First-principles data

When neutral Au_{Zr} (13-fold site) in Zr6AuSn2 in P31m (supercell of 27 atoms) is calculated with r²SCAN, the density of states within about 0.4 eV of the Fermi level is 0.876 states/eV per atom.

We ran LDA on Nb_{Mo} (next to 4 S and 2 Se) in Mo2V2S3Se5 in Pm (on 1 of 4 sublattice sites) and found that its density of states within about 0.4 eV of the Fermi level is 0.616 states/eV per atom, its net spin moment of the cell is 0.026 μB and its largest spin moment on one atom is 0.007 μB.